{"formula": "C-doped InAlP2 (P-4m2, 3.12% of In sites substituted, 3.4×10²⁰ cm⁻³)", "case": "ordered alloy, neutral dopants (periodic supercell), pristine r2SCAN lattice, site symmetry Cs, spin-orbit coupling excluded", "xc": "DFT (r2SCAN)", "remark": "not checked against measurements; another form is close in energy, and other methods may prefer it", "theoretical mean energy of the minority-spin C p level in the gap (above the valence band edge) [eV]": 1.42, "theoretical bottom of the minority-spin C p level in the gap (above the valence band edge) [eV]": 1.31, "theoretical top of the minority-spin C p level in the gap (above the valence band edge) [eV]": 1.46, "filling of the minority-spin C p level in the gap [%]": 0.0, "share on C of the minority-spin C p level in the gap [%]": 33}